First-principles data

compound & space group & method & ΔE$_f$ [eV/atom] \\
\hline
ReRh2Pt & P4mm & GGA-PBEsol & -0.12 \\
rock-salt YS & Fm-3m & r2SCAN meta-GGA & -2.26 \\
EuSi2 & P6/mmm & r2SCAN meta-GGA & -0.53 \\
RbBa4Au5 & Cmcm & GGA-PBE & -0.66 \\